DFT results

ZnSnSb2 in I-42d, +2.4% uniaxial strain along [110], other dimensions held | HISS | calculated bandgap energy 0.69 eV; vs experiment: unstrained ZnSnSb2 (chalcopyrite, I-42d): band gap 0.4 eV (298 K)